Crystal  System  Functional  Remark  Harmonic normal-mode frequency [cm^-1]
otherwise hydrogen-terminated Si(110) surface  band of the umbrella of SiH3 bonded to Si (one mode per cell) at the reacting site after the step SiH3Cl(g) → SiH3* + Cl* (at two bonded surface atoms (bare Si and bare Si)), slab model with a cell area of 1.3 nm²  GGA-PBEsol  the product may have lower forms  803